Calculated properties

## reaction Cu(hfac)2(g) + Si2H6(g) → Cu(s) + 2 SiH3OC(CF3)(CHC(CF3)(O))(g), hfac: hexafluoroacetylacetonate
rev-vdW-DF2 results
remark: this method missed its lab check, putting depositions too far uphill
electronic energy change of the reaction, ΔE: -1.62 eV
ΔG_rxn (200 °C, each gas at 1 bar): -1.74 eV
ΔG_rxn (300 °C, each gas at 1 bar): -1.77 eV
ΔG_rxn (400 °C, each gas at 1 bar): -1.81 eV

## the reaction 2 WOCl4(g) + B2H6(g) → W(s) + WO2Cl2(g) + 2 BCl3(g) + 3 H2(g)
rev-vdW-DF2 results
remark: this method missed its lab check, putting depositions too far uphill
electronic energy change of the reaction, ΔE: -0.91 eV
ΔG_rxn (200 °C, each gas at 1 bar): -3.06 eV
ΔG_rxn (300 °C, each gas at 1 bar): -3.42 eV
ΔG_rxn (400 °C, each gas at 1 bar): -3.79 eV

## reaction Cu(acac)2(g) + 4 Al(CH3)3(g) → CuAl2(s) + 2 Al(acac)(CH3)2(g) + 8 CH3(g), acac: acetylacetonate
rev-vdW-DF2 results
remark: this method missed its lab check, putting depositions too far uphill
electronic energy change of the reaction, ΔE: 8.63 eV
ΔG_rxn (200 °C, each gas at 1 bar): 5.06 eV
ΔG_rxn (300 °C, each gas at 1 bar): 4.45 eV
ΔG_rxn (400 °C, each gas at 1 bar): 3.84 eV

## reaction NiCp2(g) + HCHO(g) → Ni(s) + 2 CpH(g) + CO(g)
optB88-vdW//rev-vdW-DF2 results
remark: this method missed its lab check, putting depositions too far uphill
electronic energy change of the reaction, ΔE: -0.55 eV
ΔG_rxn (200 °C, each gas at 1 bar): -1.30 eV
ΔG_rxn (300 °C, each gas at 1 bar): -1.45 eV
ΔG_rxn (400 °C, each gas at 1 bar): -1.59 eV

## reaction Co(tmeda)Cl2(g) + 2/3 BH3(g) → Co(s) + CH3N(CH3)CHCHN(CH3)CH3(g) + 2/3 BCl3(g) + 2 H2(g), tmeda: tetramethylethylenediamine
rev-vdW-DF2 results
remark: this method missed its lab check, putting depositions too far uphill
electronic energy change of the reaction, ΔE: 0.04 eV
ΔG_rxn (200 °C, each gas at 1 bar): -1.55 eV
ΔG_rxn (300 °C, each gas at 1 bar): -1.80 eV
ΔG_rxn (400 °C, each gas at 1 bar): -2.06 eV

## reaction Ir(hfac)(CO)2(g) + 5/2 H2(g) → Ir(s) + 2 CF3CHO(g) + 2 CO(g) + CH4(g), hfac: hexafluoroacetylacetonate
r2SCAN+rVV10//rev-vdW-DF2 results
remark: this method missed its lab check, putting depositions too far uphill
electronic energy change of the reaction, ΔE: 0.97 eV
ΔG_rxn (200 °C, each gas at 1 bar): -0.47 eV
ΔG_rxn (300 °C, each gas at 1 bar): -0.80 eV
ΔG_rxn (400 °C, each gas at 1 bar): -1.12 eV

## reaction 2 NiCp2(g) + 3/2 [AlCl3]2(g) + 13/2 H2(g) → Ni2Al3(s) + 4 CpH(g) + 9 HCl(g)
r2SCAN+rVV10//rev-vdW-DF2 results
remark: this method missed its lab check, putting depositions too far uphill
electronic energy change of the reaction, ΔE: 7.30 eV
ΔG_rxn (200 °C, each gas at 1 bar): 5.22 eV
ΔG_rxn (300 °C, each gas at 1 bar): 4.73 eV
ΔG_rxn (400 °C, each gas at 1 bar): 4.27 eV

## reaction 1/2 [ScBr3]2(g) + 4 SiHCl3(g) → ScSi(s) + 3 SiBrCl3(g) + 1/2 H2(g) + 3 HCl(g)
rev-vdW-DF2 results
remark: this method missed its lab check, putting depositions too far uphill
electronic energy change of the reaction, ΔE: 3.75 eV
ΔG_rxn (200 °C, each gas at 1 bar): 2.65 eV
ΔG_rxn (300 °C, each gas at 1 bar): 2.43 eV
ΔG_rxn (400 °C, each gas at 1 bar): 2.22 eV